Simulation summary

GGA-PBEsol run on Y2PtNi [No. 123] finished: elastic constant C33 = 163.2 GPa, elastic constant C44 = 37.34 GPa, directionally averaged bare plasma frequency = 6.156 eV, ħω_p,ab = 6.199 eV, ωp ∥ c = 6.069 eV, ⟨ρλ⟩ (orientational average) = 8.971 10⁻¹⁶ Ω m²
GGA-PBEsol run on Ti3NbN4 [No. 139] (remark: without LO-TO splitting) finished: highest optical phonon frequency at Γ = 595 cm-1
r²SCAN run on Lu3Se2SF3 [No. 155] finished: cell volume per atom = 16.9 Å3/atom
PET-OMAD-S (machine-learned potential) run on YSc2InN4 [No. 65], -0.5% biaxial strain in the (001) plane finished: lowest Γ-point phonon frequency excluding acoustic modes (imaginary reported as negative) = 131.4 cm-1
PBE0+SOC run on MgIn2SnAs4 [No. 121] finished: cell volume per atom = 28.0 Å3/atom
HISS run on CsMg4PAs2 [No. 123] finished: cell volume per atom = 26.3 Å3/atom
GGA-PBEsol run on ordered GaP0.25As0.25Sb0.5 [No. 25], -0.75% uniaxial strain along [010] (remark: without LO-TO splitting) finished: highest optical phonon frequency at Γ = 323 cm-1
r²SCAN run on BaAuZn2Sn [No. 107] finished: cell volume per atom = 24.1 Å3/atom
HSEsol run on Ge3Si [P3m1] finished: calculated energy band gap = 0.61 eV
LDA run on orthorhombic barium difluoride finished: calculated energy band gap = 7.00 eV [measured: BaF2 (fluorite, Fm-3m): band gap = 10.59 eV (low temperature)]
WC run on BeHgGeTe4 [No. 82] finished: E_f = -0.14 eV per atom
r²SCAN+SOC run on ZrTi2Si2 [No. 127] finished: DOS within ~0.2 eV of EF = 0.737 states/eV per atom
r²SCAN run on Si4CGe3 [No. 38] finished: lowest Γ-point phonon frequency excluding acoustic modes (imaginary reported as negative) = 90.96 cm-1
LDA+U run on BaSrZnMoO6 [No. 216] finished: average electron effective mass = 1.36 m0
PET-OMat-S (machine-learned potential) run on InGa5AlAs7 [No. 160] finished: lowest Γ-point phonon frequency excluding acoustic modes (imaginary reported as negative) = 30.90 cm-1, lattice thermal conductivity at 300 K, averaged over x, y and z = 15.65 W/(m K), κph(300 K) perpendicular to the c axis = 17.98 W/(m K), κph ∥ c at 300 K = 10.99 W/(m K), average κL at 300 K (isotopically pure) = 15.82 W/(m K)
r²SCAN run on ordered Cs1.5K0.5Mo0.5W0.5O4 [No. 156] finished: E_f = -2.34 eV per atom